Computed values

At the hybrid DFT (HSE06) level, a neutral V_O center (site 1 of 6) in monoclinic WO3 (No. 14) (32-atom cell) shows a computed width of the largest electronic gap close to EF of 1.693 eV, a computed HOMO-LUMO gap of 0.000 eV, a total spin magnetic moment of the cell of 0.000 μ_B and a maximum site-projected spin moment of 0.000 μ_B. Experimentally, WO3 (P21/c) has a band gap of 2.7 eV (n-type).
At the DFT (PBE) level, ordered Rb0.5K0.5Cl (11-20) (No. 166) (11.3 Å film) shows an E_vac − E_CBM of 1.42 eV.
According to DFT (PBE), Te substituting for P (next to 1 Mo, 4 Ta and 1 W) in Ta2WMoP4 (Amm2) (1 in 12) has a density of states N(E) averaged over approximately EF ± 0.4 eV of 0.351 states/eV per atom.
According to DFT (PBEsol), the (11-20) surface of ZnSiSb2 (R3m) (4.3 Å film) has an E_vac − E_CBM of 4.26 eV.
According to PBE0, In3AlSb2As2 (No. 25) (remark: doubtful: it includes the strain energy of another functional's geometry) has a formation energy referenced to the Pmm2 phases of In3AlSb4 and In3AlAs4 of 34.02 meV atom⁻¹.
According to PBE+D3, an atomically thin sheet of AuAlSe2 (No. 31) (2 layers) has an E_vac − E_CBM of 4.29 eV.
At the HSE06@PBE level, an atomically thin sheet of PbBr2 (No. 64) (3 layers) shows an ionisation energy of 7.40 eV.
At the EAM (force field) level, the (010) surface of MoFeAl6 (C2/m) (5.5 Å film) shows a specific surface energy of 1.17 J/m².
According to rev-vdW-DF2, an atomically thin sheet of GeBi2Te4 (No. 160) (1 layer) has a mean nearest-neighbor separation of 3.030 Å, a thickness t measured between outermost atomic centres of 11.33 Å and a unit cell dimension a of 4.307 Å.
According to rev-vdW-DF2, the (001) surface of rock-salt LaSb (Fm-3m) (19.6 Å film) (remark: doubtful: it includes the strain energy of another functional's geometry) has a specific surface energy of 0.66 J/m².
At the DFT (PBE) level, a Pb_In center in InGaAl3N5 (No. 160) (1 in 4) (remark: doubtful: the moment doesn't fit the electron count, so bands are partly filled on this k-mesh) shows a total spin magnetic moment of the cell of 0.875 μ_B and a maximum site-projected spin moment of 0.220 μ_B.
According to DFT (PBE), Sn substituting for Al (site 2 of 2) in ScAl3N4 (Pmm2) (1 in 12) has a unit cell dimension a of 3.219 Å, a lattice parameter b of 6.497 Å, a c lattice constant of 4.545 Å, an average nearest-neighbor distance at the 4-coordinate dopant site of 2.087 Å and a relative change in volume per atom of 2.547 %.